Simulation summary

Formula & Symmetry & System & observed & Method & Remark & Ionization energy [eV] \\
\hline
tetragonal K$_{4}$Mg$_{2}$ZrTiSi$_{4}$(001) slab & P$\bar{4}$2m, no. 111 & - & - & r²SCAN & - & 1.58 \\
ZnGaTiN3 & P21 & (101) surface & - & r²SCAN & - & 5.96 \\
hexagonal GaAl$_{11}$O$_{17}$(0001) slab & P6$_{3}$/mmc, no. 194 & - & - & r²SCAN & - & 6.25 \\
monoclinic Tl$_{2}$Sn$_{2}$TeS$_{4}$(110) slab & C2/c, no. 15 & - & - & r2SCAN+rVV10 & - & 5.65 \\
monoclinic GdBiFe$_{2}$O$_{6}$(12$\bar{1}$) slab & P2$_{1}$/m, no. 11 & - & - & r²SCAN & - & 5.68 \\
orthorhombic ScSbO$_{3}$(001) slab & Pnma, no. 62 & - & - & r²SCAN & - & 5.41 \\
rhombohedral ordered Cd$_{0.8}$Zn$_{0.2}$Te(11$\bar{2}$0) slab & R3m, no. 160 & - & - & r2SCAN+rVV10 & - & 5.51 \\
Ba2Ca2Zn3As3F5 & P4/nmm & (107) surface & - & r²SCAN & - & 3.35 \\
V2O5 & Pmmn & (001) surface & - & r²SCAN & - & 9.08 \\
NaAgIn2Se4 & P2/m & (111) surface & - & r2SCAN+rVV10 & - & 5.30 \\
KBaBiUO7 & P21/m & (12-1) surface & - & r²SCAN & - & 5.76 \\
CaSO4 & I41/amd & (100) surface & - & r²SCAN & - & 7.66 \\
triclinic RuMo$_{2}$Se$_{4}$(100) slab & P$\bar{1}$, no. 2 & - & - & r2SCAN+rVV10 & - & 5.40 \\
monoclinic SmAcBe$_{2}$O$_{5}$(20$\bar{1}$) slab & C2, no. 5 & - & - & r²SCAN & 4f levels left out & 5.13 \\
GeO2 & I4/m & (110) surface & - & r²SCAN & - & 8.75 \\
tetragonal CuAl$_{2}$AsSe$_{2}$(001) slab & I$\bar{4}$m2, no. 119 & - & - & r²SCAN & - & 4.94 \\
monoclinic Sr$_{2}$AlRhO$_{6}$(010) slab & Cm, no. 8 & - & - & r²SCAN & - & 5.53 \\
hexagonal NiCr$_{2}$O$_{7}$(10$\bar{1}$0) slab & P6$_{3}$/m, no. 176 & - & - & r2SCAN+U & - & 8.24 \\
orthorhombic ZrSnTe$_{3}$(001) slab & Pnma, no. 62 & - & - & r²SCAN & - & 4.84 \\
Ag3Sn2Ge3P6 & I-43m & (110) surface & - & r2SCAN+rVV10 & - & 5.12 \\
monoclinic Cs$_{2}$CdGeTe$_{4}$(20$\bar{1}$) slab & C2, no. 5 & - & - & r2SCAN+rVV10 & - & 4.59 \\
hexagonal SiP(0001) slab & P6$_{3}$/mmc, no. 194 & - & - & r²SCAN & - & 5.80 \\
LiIn4P3TeS & R3m & (11-20) surface & - & r2SCAN+rVV10 & - & 5.43 \\
monoclinic ScTi(BO$_{3}$)$_{2}$(11$\bar{2}$) slab & P2/c, no. 13 & - & - & r²SCAN & - & 4.31 \\
ZnSi3ON4 & C2/m & (100) surface & - & r²SCAN & - & 4.64 \\
trigonal RbCu$_{3}$O$_{2}$(0001) slab & P$\bar{3}$m1, no. 164 & - & - & r²SCAN & - & 2.24 \\
rhombohedral LiTaI$_{6}$(01$\bar{1}$2) slab & R$\bar{3}$, no. 148 & - & - & r2SCAN+rVV10 & - & 6.09 \\
tetragonal AlSb(100) slab & P4$_{2}$/mnm, no. 136 & - & AlSb (phase not stated): ionisation energy = 5.22 eV (photothreshold) & r2SCAN+rVV10 & - & 5.23 \\
Be3SiAs2Se2 & P-4m2 & (118) surface & - & r²SCAN & - & 5.70 \\
TiP2O7 & Pc & (010) surface & - & r2SCAN+rVV10 & - & 9.22 \\
rhombohedral Rb$_{4}$Pt$_{3}$S$_{5}$(0001) slab & R$\bar{3}$, no. 148 & - & - & r²SCAN & - & 3.22 \\
tetragonal NaCu$_{5}$V$_{2}$S$_{8}$(001) slab & P$\bar{4}$2m, no. 111 & - & - & r²SCAN & - & 4.09 \\